Computed values

| crystal | space group | method | remark | direct absorption onset at α = 1 μm⁻¹ [eV] | computed absorption onset energy minus bandgap [eV] | direct absorption onset at α = 10 μm⁻¹ [eV] | α at 589 nm (direct transitions only) [per μm] | ideal solar conversion efficiency of a 0.5 micron thick PV cell without phonon-assisted absorption [%] |
|---|---|---|---|---|---|---|---|---|
| CaSnGeO$_5$ | C2/c, monoclinic | r2SCAN shifted to the HSE06 gap | - | 4.95 | 0.43 | 5.71 | 0.00 | 0.0 |
| Hf$_3$O$_3$N$_2$ | Cmc2$_1$, orthorhombic | r2SCAN shifted to the HSE06 gap | - | 4.68 | 0.09 | 4.97 | 0.00 | 0.0 |
| Cs$_2$BiBr$_5$ | Pnma, orthorhombic | r2SCAN shifted to the HSE06 gap + SOC | - | 3.02 | 0.00 | 3.04 | 0.00 | 4.3 |
| C$_{13}$H$_{24}$OS$_2$ | P2$_1$, monoclinic | r2SCAN+rVV10 shifted to the HSE06 gap | - | 5.79 | 0.08 | 5.89 | 0.00 | 0.0 |
| CsNaSe | P4/nmm, tetragonal | r2SCAN+rVV10 shifted to the HSE06 gap | - | 3.25 | 0.15 | 3.87 | 0.00 | 2.3 |
| TmPaGe2O8 | I-4m2 | r2SCAN shifted to the HSE06 gap | 4f levels left out | 5.05 | 0.01 | 5.13 | 0.00 | 0.0 |
| NaEuP$_2$O$_7$ | P2$_1$/c, monoclinic | r2SCAN shifted to the HSE06 gap | - | 3.00 | 0.07 | 3.03 | 0.00 | 4.5 |
| LiSn$_2$F$_5$ | Cc, monoclinic | r2SCAN shifted to the HSE06 gap | - | 4.64 | 0.45 | 4.84 | 0.00 | 0.0 |
| LiFeP$_3$O$_9$ | P2$_1$2$_1$2$_1$, orthorhombic | r2SCAN+U shifted to the HSE06 gap | - | 6.93 | 2.74 | 7.49 | 0.00 | 0.0 |
| LiBaB3S6 | Cc | r2SCAN shifted to the HSE06 gap | - | 3.98 | 0.15 | 4.22 | 0.00 | 0.0 |
| KSnBr$_2$F | P2$_1$/m, monoclinic | r2SCAN+rVV10 shifted to the HSE06 gap | - | 3.87 | 0.19 | 4.24 | 0.00 | 0.1 |
| FrMgVF$_6$ | Imma, orthorhombic | r2SCAN+U shifted to the HSE06 gap | - | 6.35 | 2.59 | 6.72 | 0.00 | 0.0 |
| C$_{16}$H$_{10}$N$_2$O$_3$ | P-1, triclinic | r2SCAN+rVV10 shifted to the HSE06 gap | - | 4.01 | 0.00 | 4.13 | 0.00 | 0.0 |
| AgMoO2(AsO4) | P212121 | r2SCAN shifted to the HSE06 gap | - | 3.46 | 0.09 | 3.63 | 0.00 | 1.5 |
| Cs$_4$PrAc$_3$S$_8$ | R-3m, rhombohedral | r2SCAN+rVV10 shifted to the HSE06 gap | 4f levels left out | 3.50 | 0.09 | 3.78 | 0.00 | 1.3 |
| Rb$_2$YP$_2$S$_7$ | C2, monoclinic | r2SCAN+rVV10 shifted to the HSE06 gap | - | 3.59 | 0.34 | 4.37 | 0.00 | 1.1 |
| Cu2VO3(AsO4) | Cm | r2SCAN shifted to the HSE06 gap | - | 3.63 | 0.00 | 3.95 | 0.00 | 0.8 |
| Li$_2$TlBiCl$_6$ | R-3, rhombohedral | r2SCAN+rVV10 shifted to the HSE06 gap | - | 4.19 | 0.09 | 4.61 | 0.00 | 0.0 |
| LaCr2AmO6 | Pmc21 | r2SCAN+U shifted to the HSE06 gap | - | 3.13 | 0.04 | 3.25 | 0.00 | 3.0 |
| Rb$_3$Tl$_3$HgF$_8$ | R-3m, rhombohedral | r2SCAN shifted to the HSE06 gap | - | 4.31 | 0.20 | 4.93 | 0.00 | 0.0 |
| LiInCl$_4$ | C2/m, monoclinic | r2SCAN+rVV10 shifted to the HSE06 gap | - | 4.75 | 0.19 | 5.55 | 0.00 | 0.0 |
| C$_{30}$H$_{28}$Cl$_2$N$_4$O$_2$Pt | P-1, triclinic | r2SCAN+rVV10 shifted to the HSE06 gap | - | 3.62 | 0.04 | 3.75 | 0.00 | 0.7 |
| silver hexafluorophosphate (AgPF$_6$) | R-3, rhombohedral | r2SCAN shifted to the HSE06 gap | - | 6.60 | 0.93 | 9.26 | 0.00 | 0.0 |
| Sr$_5$SnSe$_6$ | C2/m, monoclinic | r2SCAN+rVV10 shifted to the HSE06 gap | - | 3.20 | 0.51 | 3.58 | 0.00 | 2.6 |